{"compound": "W solute at the Σ7(321)[-111] STGB of fcc Ir", "system": "solute on the Ir site 3.5 Å away from the interface plane, boundary area of 0.83 nm² per solute atom", "method": "r2SCAN meta-GGA", "remark": "this method missed its lab check", "solute binding energy relative to a substitutional site in bulk Ir, negative if bound [eV]": 0.15}